DFT results

## perovskite SrHfO3, (001) film at +3% biaxial strain, space group Pnma, pseudocubic axes a ≤ b, single domain at 0 K and fixed strain
PBEsol results
remark: not checked against measurements
permittivity between fields of ±1 MV/cm (normal to the film): 27.8
polarization induced by 1 MV/cm (normal to the film): 2.37 μC/cm²
energy density stored at 1 MV/cm (normal to the film): 1.18 J/cm³

## (111)-stacked superlattice of perovskite-structured SrTiO3 and BaZrO3, 3 and 1 cation planes in turn, stress-free, space group R3, pseudocubic axes a ≤ b ≤ c, single domain at 0 K and fixed strain
r²SCAN+rVV10 with PBEsol's Born charges and ε∞ results
remark: this method missed its lab check; functionals disagree on how polar it is; the cell is polar, so this may be a frozen ferroelectric's response; omits the quantum motion that keeps real SrTiO3 non-polar
permittivity between fields of ±1 MV/cm (normal to the layers): 190
polarization induced by 1 MV/cm (normal to the layers, in the stiffer sense): 12.11 μC/cm²
energy density stored at 1 MV/cm (normal to the layers, in the stiffer sense): 5.25 J/cm³
polarization induced by 1 MV/cm (normal to the layers, in the softer sense): 21.33 μC/cm²
energy density stored at 1 MV/cm (normal to the layers, in the softer sense): 9.66 J/cm³

## rutile TiO2 with 2 Bi_Ti and 1 V_O per 12-f.u. cell, lowest arrangement found, stress-free, space group P1, the ideal rutile cell's axes a ≤ b, single domain at 0 K and fixed strain
LDA results
remark: the same calculation in r2SCAN+rVV10 missed its lab check; the rutile cell is partly reconstructed; the rutile cell can't hold a distortion that may lower it; functionals disagree on whether it's polar; the cell is polar, so this may be a frozen ferroelectric's response; undoped rutile TiO2 comes out much too soft
permittivity between fields of ±1 MV/cm (along b): 53.5
polarization induced by 1 MV/cm (along b, in the stiffer sense): 4.50 μC/cm²
energy density stored at 1 MV/cm (along b, in the stiffer sense): 2.23 J/cm³
polarization induced by 1 MV/cm (along b, in the softer sense): 4.80 μC/cm²
energy density stored at 1 MV/cm (along b, in the softer sense): 2.44 J/cm³

## anatase TiO2 with 2 Dy for Ti and 1 O vacancy in 8 formula units, lowest arrangement found, stress-free, space group P1, the ideal anatase cell's axes a ≤ b, single domain at 0 K and fixed strain
PBEsol results
remark: the same calculation in r2SCAN+rVV10 missed its lab check; the anatase cell is probably only metastable; the anatase cell is partly reconstructed
permittivity between fields of ±1 MV/cm (along b): 25.6
polarization induced by 1 MV/cm (along b, in the stiffer sense): 1.99 μC/cm²
energy density stored at 1 MV/cm (along b, in the stiffer sense): 0.97 J/cm³
polarization induced by 1 MV/cm (along b, in the softer sense): 2.37 μC/cm²
energy density stored at 1 MV/cm (along b, in the softer sense): 1.24 J/cm³

## perovskite SrTiO3:In,F (1 In_Ti + 1 F_O per 8 f.u.), lowest arrangement found, stress-free, space group P1, pseudocubic axes a ≤ b ≤ c, single domain at 0 K and fixed strain
r²SCAN+rVV10 with PBEsol's Born charges and ε∞ results
remark: this method missed its lab check; seems to include a switch that may be irreversible; the cell is polar, so this may be a frozen ferroelectric's response; omits the quantum motion that keeps real SrTiO3 non-polar
permittivity between fields of ±1 MV/cm (along b): 194
polarization induced by 1 MV/cm (along b, in the stiffer sense): 7.99 μC/cm²
energy density stored at 1 MV/cm (along b, in the stiffer sense): 3.43 J/cm³
polarization induced by 1 MV/cm (along b, in the softer sense): 26.21 μC/cm²
energy density stored at 1 MV/cm (along b, in the softer sense): 4.36 J/cm³

## anatase-type TiO2 containing 1 oxygen vacancy and 1 Ti-site Pb for every 16 formula units, lowest arrangement found, stress-free, space group Pm, the ideal anatase cell's axes a ≤ b, single domain at 0 K and fixed strain
PBEsol results
remark: the same calculation in r2SCAN+rVV10 missed its lab check; the cell is polar, so this may be a frozen ferroelectric's response
permittivity between fields of ±1 MV/cm (along b): 77.1
polarization induced by 1 MV/cm (along b): 6.74 μC/cm²
energy density stored at 1 MV/cm (along b): 2.69 J/cm³

## Ruddlesden-Popper Ca3Sn2O7, stress-free, space group Cmc21, the ideal Ruddlesden-Popper cell's axes a ≤ b, single domain at 0 K and fixed strain
PBEsol results
remark: not checked against measurements
permittivity between fields of ±1 MV/cm (along c): 15.1
polarization induced by 1 MV/cm (along c): 1.25 μC/cm²
energy density stored at 1 MV/cm (along c): 0.62 J/cm³

## TiO2 in the rutile structure, (001) film strained 25% of the way to the lattice of MoO2, space group I212121, the ideal rutile cell's axes a ≤ b, single domain at 0 K and fixed strain
r²SCAN+rVV10 with PBEsol's Born charges and ε∞ results
remark: this method missed its lab check; its symmetry isn't settled; undoped rutile TiO2 comes out much too soft
permittivity between fields of ±1 MV/cm (normal to the film): 390
polarization induced by 1 MV/cm (normal to the film): 34.41 μC/cm²
energy density stored at 1 MV/cm (normal to the film): 16.24 J/cm³

## anatase-type TiO2, (101) film at 0% biaxial strain, space group I41/amd, the ideal anatase cell's axes, single domain at 0 K and fixed strain
r²SCAN+rVV10 with PBEsol's Born charges and ε∞ results
remark: this method missed its lab check
permittivity between fields of ±1 MV/cm (normal to the film): 53.4
polarization induced by 1 MV/cm (normal to the film): 4.64 μC/cm²
energy density stored at 1 MV/cm (normal to the film): 2.31 J/cm³

## perovskite (SrTiO3)_4 cell with 1 O missing and Ca occupying 1 of the Ti positions, lowest arrangement found, stress-free, space group Cm, pseudocubic axes a ≤ b ≤ c, single domain at 0 K and fixed strain
LDA results
remark: the same calculation in r2SCAN+rVV10 missed its lab check; the perovskite cell is partly reconstructed; the cell is polar, so this may be a frozen ferroelectric's response; omits the quantum motion that keeps real SrTiO3 non-polar
permittivity between fields of ±1 MV/cm (along b): 47.4
polarization induced by 1 MV/cm (along b, in the stiffer sense): 3.96 μC/cm²
energy density stored at 1 MV/cm (along b, in the stiffer sense): 1.92 J/cm³
polarization induced by 1 MV/cm (along b, in the softer sense): 4.26 μC/cm²
energy density stored at 1 MV/cm (along b, in the softer sense): 2.12 J/cm³

## rutile TiO2 supercell (8 formula units) containing 1 interstitial H plus 1 Al substituting for Ti, lowest arrangement found, (101) film clamped to the lattice of SnO2, space group P1, the ideal rutile cell's axes, single domain at 0 K and fixed strain
r²SCAN+rVV10 with PBEsol's Born charges and ε∞ results
remark: this method missed its lab check; for one orientation of the dopants; the cell is polar, so this may be a frozen ferroelectric's response; undoped rutile TiO2 comes out much too soft
permittivity between fields of ±1 MV/cm (normal to the film): 72.0
polarization induced by 1 MV/cm (normal to the film, in the stiffer sense): 6.22 μC/cm²
energy density stored at 1 MV/cm (normal to the film, in the stiffer sense): 3.10 J/cm³

## anatase-phase TiO2 in which 1 Dy and 1 Ta replace Ti atoms in a cell of 8 formula units, lowest arrangement found, stress-free, space group P1, the ideal anatase cell's axes a ≤ b, single domain at 0 K and fixed strain
r²SCAN+rVV10 with PBEsol's Born charges and ε∞ results
remark: this method missed its lab check; functionals disagree on whether it's polar; seems to include a switch that may be irreversible; the cell is polar, so this may be a frozen ferroelectric's response
permittivity between fields of ±1 MV/cm (along b): 97.3
polarization induced by 1 MV/cm (along b, in the stiffer sense): 4.64 μC/cm²
energy density stored at 1 MV/cm (along b, in the stiffer sense): 2.22 J/cm³
polarization induced by 1 MV/cm (along b, in the softer sense): 12.41 μC/cm²
energy density stored at 1 MV/cm (along b, in the softer sense): 2.27 J/cm³

## perovskite SrTiO3:La,Al (1 La_Sr + 1 Al_Ti per 4 f.u.), lowest arrangement found, (001) film at +2% biaxial strain, space group P1, pseudocubic axes a ≤ b, single domain at 0 K and fixed strain
LDA results
remark: the same calculation in r2SCAN+rVV10 missed its lab check; functionals disagree on how polar it is; for one orientation of the dopants; the cell is polar, so this may be a frozen ferroelectric's response; its symmetry isn't settled; omits the quantum motion that keeps real SrTiO3 non-polar
permittivity between fields of ±1 MV/cm (normal to the film): 50.3
polarization induced by 1 MV/cm (normal to the film, in the stiffer sense): 4.25 μC/cm²
energy density stored at 1 MV/cm (normal to the film, in the stiffer sense): 2.11 J/cm³

## perovskite SrTiO3 with 1 Ti replaced by Hf in a supercell of 4 formula units, (001) film at -3% biaxial strain, space group P4, pseudocubic axes a ≤ b, single domain at 0 K and fixed strain
r²SCAN+rVV10 with PBEsol's Born charges and ε∞ results
remark: this method missed its lab check; for one orientation of the dopants; the cell is polar, so this may be a frozen ferroelectric's response; omits the quantum motion that keeps real SrTiO3 non-polar
permittivity between fields of ±1 MV/cm (normal to the film): 39.4
polarization induced by 1 MV/cm (normal to the film, in the stiffer sense): 3.27 μC/cm²
energy density stored at 1 MV/cm (normal to the film, in the stiffer sense): 1.59 J/cm³

## rutile TiO2 with 1 Ca_Ti and 1 V_O per 16-f.u. cell, lowest arrangement found, stress-free, space group Fmm2, the ideal rutile cell's axes a ≤ b, single domain at 0 K and fixed strain
LDA results
remark: the same calculation in r2SCAN+rVV10 missed its lab check; the rutile cell can't hold a distortion that may lower it; the cell is polar, so this may be a frozen ferroelectric's response; undoped rutile TiO2 comes out much too soft
permittivity between fields of ±1 MV/cm (along c): 195
polarization induced by 1 MV/cm (along c): 17.21 μC/cm²
energy density stored at 1 MV/cm (along c): 8.03 J/cm³

## anatase-type TiO2 containing 1 oxygen vacancy and 2 Ti-site Ga for every 8 formula units, lowest arrangement found, stress-free, space group C2/m, the ideal anatase cell's axes a ≤ b, single domain at 0 K and fixed strain
PBEsol results
remark: the same calculation in r2SCAN+rVV10 missed its lab check; the anatase cell is probably only metastable
permittivity between fields of ±1 MV/cm (along b): 36.5
polarization induced by 1 MV/cm (along b): 3.14 μC/cm²
energy density stored at 1 MV/cm (along b): 1.55 J/cm³

## perovskite CaTiO3 with 1 Ti replaced by Ge in a supercell of 8 formula units, stress-free, space group P-1, pseudocubic axes a ≤ b ≤ c, single domain at 0 K and fixed strain
PBEsol results
remark: the same calculation in r2SCAN+rVV10 missed its lab check; r2SCAN+rVV10 overestimates undoped CaTiO3's permittivity
permittivity between fields of ±1 MV/cm (along c): 148
polarization induced by 1 MV/cm (along c): 13.05 μC/cm²
energy density stored at 1 MV/cm (along c): 4.85 J/cm³

## rutile TiO2 with 1 Ti replaced by Si in a supercell of 8 formula units, (110) film clamped to the lattice of IrO2, space group Cm, the ideal rutile cell's axes a ≤ b, single domain at 0 K and fixed strain
r²SCAN+rVV10 with PBEsol's Born charges and ε∞ results
remark: this method missed its lab check; for one orientation of the dopants; the cell is polar, so this may be a frozen ferroelectric's response; undoped rutile TiO2 comes out much too soft
permittivity between fields of ±1 MV/cm (normal to the film): 61.8
polarization induced by 1 MV/cm (normal to the film, in the stiffer sense): 5.36 μC/cm²
energy density stored at 1 MV/cm (normal to the film, in the stiffer sense): 2.65 J/cm³

## perovskite-type LaAlO3, (001) film at -1% biaxial strain, space group I4/mcm, pseudocubic axes a ≤ b, single domain at 0 K and fixed strain
r²SCAN+rVV10 with PBEsol's Born charges and ε∞ results
remark: not checked against measurements
permittivity between fields of ±1 MV/cm (normal to the film): 27.2
polarization induced by 1 MV/cm (normal to the film): 2.32 μC/cm²
energy density stored at 1 MV/cm (normal to the film): 1.14 J/cm³

## (La, Na) co-doped Ruddlesden-Popper Sr3Ti2O7 (1 La and 1 Na on Sr sites per 2 formula units), lowest arrangement found, stress-free, space group P1, the ideal Ruddlesden-Popper cell's axes a ≤ b, single domain at 0 K and fixed strain
r²SCAN+rVV10 with PBEsol's Born charges and ε∞ results
remark: this method missed its lab check; the cell is polar, so this may be a frozen ferroelectric's response
permittivity between fields of ±1 MV/cm (along b): 124
polarization induced by 1 MV/cm (along b, in the stiffer sense): 9.87 μC/cm²
energy density stored at 1 MV/cm (along b, in the stiffer sense): 4.51 J/cm³
polarization induced by 1 MV/cm (along b, in the softer sense): 11.85 μC/cm²
energy density stored at 1 MV/cm (along b, in the softer sense): 4.73 J/cm³

## rutile TiO2 supercell (8 formula units) containing 1 interstitial H plus 1 Dy substituting for Ti, lowest arrangement found, stress-free, space group P1, the ideal rutile cell's axes a ≤ b, single domain at 0 K and fixed strain
LDA results
remark: the same calculation in r2SCAN+rVV10 missed its lab check; undoped rutile TiO2 comes out much too soft
permittivity between fields of ±1 MV/cm (along c): 74.0
polarization induced by 1 MV/cm (along c, in the stiffer sense): 6.35 μC/cm²
energy density stored at 1 MV/cm (along c, in the stiffer sense): 3.14 J/cm³
polarization induced by 1 MV/cm (along c, in the softer sense): 6.58 μC/cm²
energy density stored at 1 MV/cm (along c, in the softer sense): 3.30 J/cm³

## 4-formula-unit perovskite SrTiO3 cell containing 1 Mg and 2 Ta in place of Ti atoms, lowest arrangement found, stress-free, space group P1, pseudocubic axes a ≤ b ≤ c, single domain at 0 K and fixed strain
PBEsol results
remark: the same calculation in r2SCAN+rVV10 missed its lab check; omits the quantum motion that keeps real SrTiO3 non-polar
permittivity between fields of ±1 MV/cm (along b): 127
polarization induced by 1 MV/cm (along b, in the stiffer sense): 10.25 μC/cm²
energy density stored at 1 MV/cm (along b, in the stiffer sense): 3.27 J/cm³
polarization induced by 1 MV/cm (along b, in the softer sense): 12.11 μC/cm²
energy density stored at 1 MV/cm (along b, in the softer sense): 3.21 J/cm³

## perovskite SrTiO3 with 1 substitutional Al_Ti and 1 interstitial H in 4 formula units, lowest arrangement found, stress-free, space group P1, pseudocubic axes a ≤ b ≤ c, single domain at 0 K and fixed strain
LDA results
remark: the same calculation in r2SCAN+rVV10 missed its lab check; the cell is polar, so this may be a frozen ferroelectric's response; omits the quantum motion that keeps real SrTiO3 non-polar
permittivity between fields of ±1 MV/cm (along b): 108
polarization induced by 1 MV/cm (along b, in the stiffer sense): 8.90 μC/cm²
energy density stored at 1 MV/cm (along b, in the stiffer sense): 3.55 J/cm³
polarization induced by 1 MV/cm (along b, in the softer sense): 10.01 μC/cm²
energy density stored at 1 MV/cm (along b, in the softer sense): 3.95 J/cm³

## perovskite SrTiO3 with 1 Ti replaced by Zr in a supercell of 8 formula units, stress-free, space group R3, pseudocubic axes a ≤ b ≤ c, single domain at 0 K and fixed strain
LDA results
remark: the same calculation in r2SCAN+rVV10 missed its lab check; seems to include a switch that may be irreversible; the cell is polar, so this may be a frozen ferroelectric's response; omits the quantum motion that keeps real SrTiO3 non-polar
permittivity between fields of ±1 MV/cm (along c): 214
polarization induced by 1 MV/cm (along c, in the stiffer sense): 6.91 μC/cm²
energy density stored at 1 MV/cm (along c, in the stiffer sense): 3.12 J/cm³
polarization induced by 1 MV/cm (along c, in the softer sense): 30.85 μC/cm²
energy density stored at 1 MV/cm (along c, in the softer sense): 3.22 J/cm³

## anatase TiO2 with 1 Ga for Ti and 1 P for Ti in 16 formula units, lowest arrangement found, stress-free, space group P1, the ideal anatase cell's axes a ≤ b, single domain at 0 K and fixed strain
LDA results
remark: the same calculation in r2SCAN+rVV10 missed its lab check; the cell is polar, so this may be a frozen ferroelectric's response
permittivity between fields of ±1 MV/cm (along b): 42.3
polarization induced by 1 MV/cm (along b, in the stiffer sense): 3.64 μC/cm²
energy density stored at 1 MV/cm (along b, in the stiffer sense): 1.81 J/cm³
polarization induced by 1 MV/cm (along b, in the softer sense): 3.67 μC/cm²
energy density stored at 1 MV/cm (along b, in the softer sense): 1.83 J/cm³

## perovskite CaTiO3:La,Ga (2 La_Ca + 2 Ga_Ti per 8 f.u.), one quasi-random cell, stress-free, space group Pm, pseudocubic axes a ≤ b ≤ c, single domain at 0 K and fixed strain
r²SCAN+rVV10 with PBEsol's Born charges and ε∞ results
remark: this method missed its lab check; the perovskite cell's tilts and polarity may come from its cation order; seems to include a switch that may be irreversible; the cell is polar, so this may be a frozen ferroelectric's response; r2SCAN+rVV10 overestimates undoped CaTiO3's permittivity
permittivity between fields of ±1 MV/cm (along b): 124
polarization induced by 1 MV/cm (along b, in the stiffer sense): 8.89 μC/cm²
energy density stored at 1 MV/cm (along b, in the stiffer sense): 3.44 J/cm³
polarization induced by 1 MV/cm (along b, in the softer sense): 12.84 μC/cm²
energy density stored at 1 MV/cm (along b, in the softer sense): 4.23 J/cm³

## Ruddlesden-Popper phase Sr4Ti3O10 with 2 La-for-Sr and 2 Al-for-Ti substitutions per 2 formula units, lowest arrangement found, stress-free, space group C2, the ideal Ruddlesden-Popper cell's axes a ≤ b, single domain at 0 K and fixed strain
r²SCAN+rVV10 with PBEsol's Born charges and ε∞ results
remark: this method missed its lab check; functionals disagree on whether it's polar
permittivity between fields of ±1 MV/cm (along b): 49.2
polarization induced by 1 MV/cm (along b): 4.27 μC/cm²
energy density stored at 1 MV/cm (along b): 2.11 J/cm³

## perovskite SrTiO3 with 1 Sr replaced by Ba in a supercell of 4 formula units, (001) film at +1% biaxial strain, space group Pm, pseudocubic axes a ≤ b, single domain at 0 K and fixed strain
LDA results
remark: the same calculation in r2SCAN+rVV10 missed its lab check; for one orientation of the dopants; the cell is polar, so this may be a frozen ferroelectric's response; omits the quantum motion that keeps real SrTiO3 non-polar
permittivity between fields of ±1 MV/cm (normal to the film): 143
polarization induced by 1 MV/cm (normal to the film): 12.53 μC/cm²
energy density stored at 1 MV/cm (normal to the film): 5.68 J/cm³

## perovskite-type NaTaO3, (001) film at -3% biaxial strain, space group Pna21, pseudocubic axes a ≤ b, single domain at 0 K and fixed strain
r²SCAN+rVV10 with PBEsol's Born charges and ε∞ results
remark: this method missed its lab check; seems to include a switch that may be irreversible; the cell is polar, so this may be a frozen ferroelectric's response; the soft mode is very sensitive to the pseudopotentials
permittivity between fields of ±1 MV/cm (normal to the film): 272
polarization induced by 1 MV/cm (normal to the film, in the stiffer sense): 8.01 μC/cm²
energy density stored at 1 MV/cm (normal to the film, in the stiffer sense): 3.20 J/cm³

## perovskite SrSnO3, (001) film at +2% biaxial strain, space group Pnma, pseudocubic axes a ≤ b, single domain at 0 K and fixed strain
LDA results
remark: not checked against measurements
permittivity between fields of ±1 MV/cm (normal to the film): 15.9
polarization induced by 1 MV/cm (normal to the film): 1.32 μC/cm²
energy density stored at 1 MV/cm (normal to the film): 0.65 J/cm³

## rutile TiO2 with 2 La for Ti and 1 O vacancy in 8 formula units, lowest arrangement found, (110) film at 0% biaxial strain, space group P1, the ideal rutile cell's axes a ≤ b, single domain at 0 K and fixed strain
PBEsol results
remark: the same calculation in r2SCAN+rVV10 missed its lab check; the rutile cell is partly reconstructed; for one orientation of the dopants; undoped rutile TiO2 comes out much too soft
permittivity between fields of ±1 MV/cm (normal to the film): 13.9
polarization induced by 1 MV/cm (normal to the film): 1.14 μC/cm²
energy density stored at 1 MV/cm (normal to the film): 0.57 J/cm³

## perovskite-type LaScO3, stress-free, space group Pnma, pseudocubic axes a ≤ b ≤ c, single domain at 0 K and fixed strain
PBEsol results
remark: not checked against measurements
permittivity between fields of ±1 MV/cm (along a): 32.3
polarization induced by 1 MV/cm (along a): 2.77 μC/cm²
energy density stored at 1 MV/cm (along a): 1.38 J/cm³